First-principles data

- m-hafnium oxide, (Ba_Hf–H_i) defect complex, charge -1, atom: Ba with 7 O at 2.35 to 2.62 Å and 1 H at 2.84 Å, part of the defect: HSE06 ΔSCF on r2SCAN geometries (remark: such values missed their lab check, which had only other elements) Ba 3d core-level binding energy shift relative to substitutional Ba on the Hf site in charge state -2 0.34 eV